Computed values

HSE06 + spin-orbit coupling gives TiAg<sub>2</sub>BaSe<sub>3</sub>S (space group P1) an equilibrium electron-hole pair density of the undoped crystal at 900 K of 3.3e+16 per cm³. r2SCAN+rVV10 gives TbTlP<sub>2</sub>Se<sub>6</sub> (space group P2<sub>1</sub>) (at 600 kelvin) a lattice thermal conductivity of 0.41 W/mK, a k<sub>L</sub> (no isotope scattering) of 0.41 W/mK, a lattice thermal conductivity κ<sub>L</sub> for 100 nm grains of 0.35 W/mK, a lattice heat diffusivity of 0.26 mm²/s, an isochoric heat capacity per unit volume of 1.56 MJ/(m³ K) and a heat-capacity-weighted anharmonic phonon linewidth as a percentage of frequency of 5.1. r²SCAN predicts that CuAgCa<sub>2</sub>F<sub>8</sub> (space group P-1) (at 300 kelvin) has a κ<sub>L</sub> along a of 2.7 W/mK, a lattice thermal conductivity along [010] of 2.9 W/mK and a LTC along the c-axis of 2.7 W/mK. HSE predicts that Ba2Co2ClF7 (space group P21/m) has a high-frequency dielectric constant of 2.55, a RI of 1.60, a double refraction of 0.050, a reflectance in the transparent region below the gap of 0.053 and an electronic polarizability volume of 15.5 Å³ per formula unit.